Calculated properties

crystal; space group; functional; Ti root mean square displacement (1D RMSD) at 298 K [Å]; Ge root mean square displacement (1D RMSD) at 298 K [Å]
Ti3Ge; I-4; DFT-r2SCAN; 0.077; 0.073